formula, space group, system, functional, remark, result
MnNi5In4, P4/mmm, -, r2SCAN, -, density of states within about 0.2 eV of the Fermi energy 0.526 states/eV per atom; DOS spin polarization near EF -14.93 %; highest spin magnetic moment among all atomic sites 3.654 μB
Ga3Se4, "R-3m, #166", -, r2SCAN+D3(BJ), -, density of states within about 0.2 eV of the Fermi energy 0.162 states/eV per atom
Al5N2P2Sb, "R3m, #160", -, PBEsol, doubtful, density of states within about 0.2 eV of the Fermi energy 0.181 states/eV per atom
Ti2MnFeIr2Al2, "P-4m2, #115", constrained to the Hf2MnFeIr2Al2 lattice, rVV10, -, "density of states within about 0.2 eV of the Fermi energy 0.611 states/eV per atom; DOS spin polarization near EF -86.62 %; highest spin magnetic moment among all atomic sites 1.188 μB; E_MCA (positive: easy axis, negative: easy plane) -0.032 meV atom⁻¹; magnetocrystalline anisotropy energy per unit volume (positive values favor an easy axis) -0.343 MJ/m³; M_orb for the most magnetic atomic species 0.077 μB"